LDA gives the (100) facet of Zr6MoAg (C2/m) (4.7 Å film) (remark: doubtful: it includes the strain energy of another functional's geometry) a γ_surf of 1.7 J m⁻².